With PBEsol on HSE06 geometries, we obtain for a substitutional Sb impurity at the Al site in α-Al2O3 (R-3c) (charge +1, spin 1/2, about C3 symmetry, nucleus: Al with 6 O at 1.84 to 1.98 Å, 3.25 Å from the atom with the most spin, mean of 3 alike) (remark: this charge is never the stable one; the isotropic part lacks core polarization) a ²⁷Al isotropic hyperfine coupling constant of -2.35 MHz and a b(²⁷Al) = (A_∥ − A_iso)/2 of 0.48 MHz. With DD-PBE0 on HSE06 geometries, we obtain for As on N's site in wurtzite AlN (P63mc) (charge +2, spin 1, about Cs symmetry, nucleus: Al with 4 N at 1.85 to 2.15 Å, 1 As at 2.49 Å and 3 Al at 2.62 Å, 2.49 Å from the atom with the most spin) (remark: the isotropic part lacks core polarization) a ²⁷Al isotropic hyperfine coupling constant of -20.7 MHz and a b(²⁷Al) = (A_∥ − A_iso)/2 of 2.23 MHz.